According to r2SCAN+rVV10, an unsupported (001) nanosheet comprising 6 cationic layers of t-HfO2 (P42/nmc) (hkl for a 3.6 × 3.6 × 5.2 Å cell, adsorbate-free, in-plane cell optimized, areas quoted as cleaved) (remark: not checked against measurements; the film left that phase as it relaxed, and what it became depends on the search) has an average cation Bader charge in cation layer 1 from the surface (averaged over both surfaces) of 2.60 e, an average cation Bader charge in cation layer 2 from the surface (averaged over both surfaces) of 2.64 e and an average cation Bader charge in cation layer 3 from the surface (averaged over both surfaces) of 2.65 e. At the r2SCAN+rVV10 level, a free-standing cubic (P-43m) ZrO2(111) slab with 5 cation layers (at -6% biaxial strain, bare, held to its symmetry) (remark: not checked against measurements; keeps its phase only while its symmetry is held) shows a layer-averaged cation Bader charge (cation layer 1, numbered from the positive face of the polarisation) of 2.67 e, a layer-averaged cation Bader charge (cation layer 2, numbered from the positive face of the polarisation) of 2.68 e, a layer-averaged cation Bader charge (cation layer 3, numbered from the positive face of the polarisation) of 2.68 e, a layer-averaged cation Bader charge (cation layer 4, numbered from the positive face of the polarisation) of 2.68 e and a layer-averaged cation Bader charge (cation layer 5, numbered from the positive face of the polarisation) of 2.67 e. At the r2SCAN+rVV10 level, a Pca2_1 Hf0.5Zr0.5O2 (110) slab in vacuum (12 cation layers) (P_s along c, interleaved Hf and Zr atomic layers, nothing adsorbed) (remark: not checked against measurements) shows an average cation Bader charge in cation layer 1 from the surface (averaged over both surfaces) of 2.59 e, an average cation Bader charge in cation layer 2 from the surface (averaged over both surfaces) of 2.66 e, an average cation Bader charge in cation layer 3 from the surface (averaged over both surfaces) of 2.67 e, an average cation Bader charge in cation layer 4 from the surface (averaged over both surfaces) of 2.67 e, an average cation Bader charge in cation layer 5 from the surface (averaged over both surfaces) of 2.67 e and an average cation Bader charge in cation layer 6 from the surface (averaged over both surfaces) of 2.67 e.